1. YPb2NbO6 (C2/m): PBEsol (remark: without LO-TO splitting) highest-frequency Γ mode without LO–TO splitting 760 1/cm
2. CaLaPd (Cmcm): HSE06 (remark: without LO-TO splitting) highest-frequency Γ mode without LO–TO splitting 164 1/cm
3. NaSrAlF6 (P312): r2SCAN (remark: doubtful: two programs disagree under PBEsol; without LO-TO splitting) highest-frequency Γ mode without LO–TO splitting 566 1/cm
4. K2ThSnS4 (P2/m): r2SCAN (remark: without LO-TO splitting) highest-frequency Γ mode without LO–TO splitting 289 1/cm